Simulation summary

We ran r²SCAN on the (1 1 1) face of fcc gold and found that its electron work function is 5.21 eV. As measured, it has a work function of 5.3 eV (single crystal, (111) face).
When the (111) surface of YCoSi2 in P21/m is calculated with r²SCAN, the electron work function is 4.03 eV.
When the (11-20) face of hexagonal YFe3Si2 in P6/mmm is calculated with r²SCAN, the electron work function is 3.83 eV.
When the (10-10) surface of TiHg2 in P6/mmm is calculated with r2SCAN+D4, the electron work function is 3.53 eV.
When the (01-12) face of trigonal MgTi2CN2 in P-3m1 is calculated with PBEsol, the electron work function is 3.98 eV.
We ran PBEsol on the (10-12) face of hexagonal Mn2AlC in P63/mmc and found that its electron work function is 4.33 eV.
We ran r²SCAN on the (3 0 1) face of tetragonal Co4Pd4Zn in I4/mmm and found that its electron work function is 4.78 eV.
When the (001) surface of K6Hg3PbSn2 in Cmcm is calculated with r2SCAN+rVV10, the electron work function is 1.38 eV.
When the (3 1 -2) face of monoclinic TcNi2B2 in C2/m (no spin) is calculated with r²SCAN, the electron work function is 5.12 eV.
When the (10-12) face of trigonal Cr2Mn3H5 in P-3m1 is calculated with r²SCAN, the electron work function is 4.12 eV.
When the (1 0 0) face of tetragonal MoFe2Ga4 in I4/mmm is calculated with r²SCAN, the electron work function is 3.52 eV.
We ran r²SCAN on the (2 1 1) face of cubic Fe2Pd6B in Fm-3m and found that its electron work function is 4.64 eV.
We ran r²SCAN on the (100) surface of Ti4Fe2Pd3Sn4 in P42/nmc and found that its electron work function is 4.34 eV.
When the (01-11) face of trigonal Co2Pt in P-3m1 is calculated with r²SCAN, the electron work function is 5.14 eV.
We ran PBEsol on the (1 0 2) face of tetragonal HfFeGaH in P4/nmm and found that its electron work function is 4.19 eV.
When the (0 1 1) face of orthorhombic Na3AgCd2Bi2O in Immm is calculated with r²SCAN, the electron work function is 3.71 eV.
We ran r²SCAN on the (1 0 0) face of orthorhombic NaLiCdGe in Pnma and found that its electron work function is 2.09 eV.
We ran r²SCAN on the (0001) face of rhombohedral Ca2Ni7 in R-3m and found that its electron work function is 2.74 eV.
We ran r²SCAN on the (0 1 0) face of orthorhombic Ti3ZnN in Cmcm and found that its electron work function is 4.00 eV.
When the (10-10) face of trigonal ScCr6IrTe12 in P-31m is calculated with r²SCAN, the electron work function is 4.92 eV.
We ran r²SCAN on the (1 0 3) face of tetragonal YFeC in P42/mmc and found that its electron work function is 3.29 eV.
When the (1 3 0) face of orthorhombic Zr3O in Cmmm is calculated with r²SCAN, the electron work function is 4.22 eV.
When the (10-11) surface of Co3Si5 in R-3m (no spin) is calculated with r²SCAN, the electron work function is 5.00 eV.
When the (1 0 0) face of cubic NiPd2Zn in Fm-3m is calculated with r²SCAN, the electron work function is 4.50 eV.